crystal  symmetry  system  method  remark  result
chalcopyrite-type ZnGeP2  -  (110) facet, 3.9 Å film  GGA-PBE  -  mean nearest-neighbour (NN) spacing 2.274 Å; vertical distance between the film's topmost and bottommost nuclei 2.708 Å; shortest interatomic distance d_min 2.255 Å
GeSi5  Imm2  (010) facet, 11.6 Å film, hydrogen-capped  r²SCAN  doubtful: it includes the strain energy of another functional's geometry  surface energy γ relative to the bulk crystal and gas-phase H2 0.150 J/m^2